According to DFT-PBEsol, B transport along the (112̄4)/[11̄00] symmetric tilt grain boundary in hexagonal close-packed Ru (remark: the same calculation in r2SCAN missed its lab check) has a sum of migration energy along [11̄00] and any defect formation energy of 2.75 eV, a sum of migration energy along [224̄3̄] and any defect formation energy of 2.21 eV, a change in diffusion activation energy from bulk to boundary (direction of lowest activation energy) of 0.40 eV and a Qgb − Qv + E_seg (minimum over directions, E_seg < 0 for segregation) of -2.12 eV.

According to RPBE, Pd diffusion along the Σ5 (310)[001] symmetric tilt grain boundary in fcc Cu (remark: the same calculation in r2SCAN missed its lab check) has a sum of migration energy along [001] and any defect formation energy of 1.20 eV, a sum of migration energy along [13̄0] and any defect formation energy of 1.29 eV, a change in diffusion activation energy from bulk to boundary (direction of lowest activation energy) of -0.62 eV and a Qgb − Qv + E_seg (minimum over directions, E_seg < 0 for segregation) of -0.96 eV.

According to DFT (r2SCAN), diffusion of N along the Σ3 (112) symmetric tilt grain boundary with a [11̄0] tilt axis in bcc W (remark: this method missed its lab check) has a sum of migration energy along [11̄0] and any defect formation energy of 1.93 eV, a sum of migration energy along [111̄] and any defect formation energy of 2.11 eV, a change in diffusion activation energy from bulk to boundary (direction of lowest activation energy) of 1.11 eV and a Qgb − Qv + E_seg (minimum over directions, E_seg < 0 for segregation) of -0.73 eV.

According to DFT-PBEsol, diffusion of N along the coincidence interface between Cu(111) and Ti-terminated TiN(111) (matched at 4:3 surface cells, rotated by 30°, TiN strained by -2.4% and -2.4%) (remark: the same calculation in r2SCAN missed its lab check; an idealized interface) has a sum of migration energy along [1̄01] and any defect formation energy of 0.80 eV, a sum of migration energy along [12̄1] and any defect formation energy of 0.80 eV, a change in diffusion activation energy from bulk to boundary (direction of lowest activation energy) of -0.28 eV and a Qgb − Qv + E_seg (minimum over directions, E_seg < 0 for segregation) of -3.29 eV.